Calculations on an H atom (of a hydroxyl; nearest O at 0.981 and 2.05 Å; its O has Ga at 2.03 Å (which has 5 O), In at 2.08 Å (4 O)) at interstitial H (charge +1; as a hydroxyl; nearest metals Ga at 2.4 Å, In at 2.7 Å, Ga at 2.8 Å, Zn at 2.9 Å and In at 3.5 Å) in amorphous InGaZnO₄ with a low mass density of 5.53 g cm⁻³ with LAK on r²SCAN geometries (remark: such values missed their lab check, which had only other elements; a learned potential made the glass) yield a ²H quadrupole coupling constant C_Q of 0.252 MHz and an electric field gradient asymmetry parameter of 0.09.